Simulation summary

With r2SCAN meta-GGA, we obtain for Ca2NiIn8 (space group P4/mmm) a 400–700 nm absorption cross section per volume of a sphere in water in the small-particle limit of 12 μm²/μm³ and a 700–1350 nm absorption cross section per volume of a sphere in water in the small-particle limit of 2.7 μm²/μm³. With r2SCAN meta-GGA, we obtain for orthorhombic PtCu₄Au (space group Pmmm, orthorhombic) a 400–700 nm absorption cross section per volume of a sphere in water in the small-particle limit of 21 μm²/μm³ and a 700–1350 nm absorption cross section per volume of a sphere in water in the small-particle limit of 4.1 μm²/μm³.